| compound | symmetry | theory | remark | total magnetic moment per atom [μ_B/atom] |
|---|---|---|---|---|
| ThRhGe | P-6m2 | DFT (r2SCAN) | - | 0.0 |
| PaNi2B2C | I4/mmm, No. 139 | DFT (r2SCAN) | - | 0.0 |
| Ba2SnAs2S6 | P-3, No. 147 | DFT (r2SCAN) | - | 0.0 |
| potassium lutetium tetrafluoride | P21/m, No. 11 | DFT (r2SCAN) | - | 0.0 |
| K3MgH5 | I4/mcm, No. 140 | r²SCAN+rVV10 | - | 0.0 |
| NbI5 | P-1 | r²SCAN+rVV10 | - | 0.0 |
| Ba3Mn2O5(OH)2 | C2, No. 5 | r²SCAN+rVV10 | - | 0.0 |
| SrZnSi2N4 | P6322 | DFT (r2SCAN) | - | 0.0 |
| Li3PaO4 | P2/c, No. 13 | DFT (r2SCAN) | - | 0.0 |
| KPdVF7 | C2/c, No. 15 | r²SCAN+U | - | 0.0 |
| Mg2AlTaN4 | P2/m | hybrid DFT (HSE06) | - | 0.0 |
| K7Mn2O6Br3 | P-6 | DFT (r2SCAN) | - | 0.0 |
| rock-salt YN | Fm-3m | hybrid DFT (HSE06) | - | 0.0 |
| Cs3As2Br3F6 | P321, No. 150 | r²SCAN+rVV10 | - | 0.0 |
| Cs5CrP2H2 | P42/m, No. 84 | r²SCAN+rVV10 | - | 0.3 |
| FePt5Ga2 | Cmmm, No. 65 | DFT (r2SCAN) | - | 0.0 |
| Cu2V4O11 | C2/m, No. 12 | DFT (r2SCAN) | - | 0.0 |
| BaSr2PbF8 | I4/mmm, No. 139 | r²SCAN0 | - | 0.0 |
| Tm2Pd3Si5 | Ibam, No. 72 | DFT-PBE | 4f moments left out | 0.0 |
| LaGaGe | P-3m1, No. 164 | DFT (r2SCAN) | - | 0.0 |
| K2S | P63/mmc | DFT (r2SCAN) | - | 0.0 |
| Sr3ZnRhO6 | R-3c, No. 167 | DFT (r2SCAN) | the magnetic order is undecided | 0.1 |
| WRu3Ga2 | P4/nmm, No. 129 | DFT (r2SCAN) | - | 0.0 |
| Co2Ge3S8 | I-4, No. 82 | DFT (r2SCAN) | - | 0.0 |
| ZrBe2 | Fd-3m, No. 227 | DFT (r2SCAN) | - | 0.4 |
| C17F4 | P3m1 | r²SCAN+rVV10 | - | 0.0 |
| scheelite-type LuCrO4 | - | DFT (r2SCAN) | - | 0.0 |
| Cs3Mg2HgBi3 | Pmmn, No. 59 | r²SCAN+rVV10 | - | 0.0 |
| Os4Pt5Pb | Cmmm, No. 65 | DFT-PBE | - | 0.0 |
| Na3Mo2Br9 | P1, No. 1 | r²SCAN+rVV10 | - | 0.0 |
| bismuth sodium titanate | R3, No. 146 | DFT-PBE | - | 0.0 |
| TlLaO3 | P21/m | hybrid DFT (HSE06) | - | 0.0 |